Simulation summary

With r2SCANh, we obtain for K3In2Te4 (P1) a net moment of 0.0 μB per atom.